- YBr4 (space group C2/m): r2SCAN+rVV10 shifted to the HSE06 gap long-wavelength refractive index 1.75, ion-clamped dielectric constant 3.07, n at 589 nm 1.79, birefringence in the long-wavelength limit 0.145, birefringence at 589 nm 0.168, constringence 25
- Sr2IO5 (space group C2): r2SCAN shifted to the HSE06 gap long-wavelength refractive index 1.86, ion-clamped dielectric constant 3.47, birefringence in the long-wavelength limit 0.302, birefringence at 589 nm 1.640, direct absorption onset at α = 1 μm⁻¹ 1.93 eV, calculated offset of the absorption onset above the band gap 0.21 eV
- KCaHoBr6 (space group P-31c): r2SCAN+rVV10 shifted to the HSE06 gap long-wavelength refractive index 1.74, ion-clamped dielectric constant 3.03, n at 589 nm 1.77, birefringence in the long-wavelength limit 0.011, birefringence at 589 nm 0.012, constringence 33
- ordered Sr0.5Ca0.5AgBr3 (space group R3): r2SCAN+rVV10 shifted to the HSE06 gap long-wavelength refractive index 1.89, ion-clamped dielectric constant 3.57, n at 589 nm 1.94, birefringence in the long-wavelength limit 0.003, birefringence at 589 nm 0.005, constringence 28
- K2PaSbO6 (space group P4/mmm): r2SCAN shifted to the HSE06 gap long-wavelength refractive index 1.94, ion-clamped dielectric constant 3.74, n at 589 nm 1.98, birefringence in the long-wavelength limit 0.005, birefringence at 589 nm 0.003, constringence 32
- CrBr2·2H2O (space group C2/m): r2SCAN+U+rVV10 shifted to the HSE06 gap long-wavelength refractive index 1.76, ion-clamped dielectric constant 3.11, n at 589 nm 1.80, birefringence in the long-wavelength limit 0.127, birefringence at 589 nm 0.148, constringence 23
- CsRbUCl6 (space group P-31c): r2SCAN+U shifted to the HSE06 gap long-wavelength refractive index 1.61, ion-clamped dielectric constant 2.58, n at 589 nm 1.63, birefringence in the long-wavelength limit 0.018, birefringence at 589 nm 0.019, constringence 37
- BaBi2S4 (space group Cmcm): r2SCAN shifted to the HSE06 gap+SOC long-wavelength refractive index 3.40, ion-clamped dielectric constant 11.6, n at 589 nm 4.05, birefringence in the long-wavelength limit 0.279, birefringence at 589 nm 0.293, direct absorption onset at α = 1 μm⁻¹ 0.94 eV
- C12H8CaN2O6 (space group P21/c): r2SCAN+rVV10 shifted to the HSE06 gap long-wavelength refractive index 1.86, ion-clamped dielectric constant 3.44, n at 589 nm 1.93, birefringence in the long-wavelength limit 0.545, birefringence at 589 nm 0.646, constringence 15
- cesium hexafluoroosmate(IV) (Cs2OsF6) (space group I4/mmm): r2SCAN shifted to the HSE06 gap long-wavelength refractive index 1.53, ion-clamped dielectric constant 2.34, n at 589 nm 1.54, birefringence in the long-wavelength limit 0.011, birefringence at 589 nm 0.012, direct absorption onset at α = 1 μm⁻¹ 3.79 eV
- MgSnP2O7 (space group P-1): r2SCAN shifted to the HSE06 gap long-wavelength refractive index 1.81, ion-clamped dielectric constant 3.29, n at 589 nm 1.85, birefringence in the long-wavelength limit 0.075, birefringence at 589 nm 0.104, constringence 28
- ordered K2ZnGe0.5Si0.5 (space group Amm2): r2SCAN shifted to the HSE06 gap long-wavelength refractive index 2.93, ion-clamped dielectric constant 8.61, n at 589 nm 4.32, birefringence in the long-wavelength limit 0.545, birefringence at 589 nm 1.839, direct absorption onset at α = 1 μm⁻¹ 1.11 eV